| compound | space group | system | theory | remark | result |
|---|---|---|---|---|---|
| Ti$_3$SnC | P4/mbm | (100) face, 11.8 Å thick layer | DFT-r2SCAN | - | N(E) within ~0.2 eV of E$_F$ 0.949 states/eV per atom |
| B2 RhZn | - | (110) face, 14.7 Å thick layer | BLYP | doubtful: it includes the strain energy of another functional's geometry | γ$_{surf}$ 1.29 J/m^2 |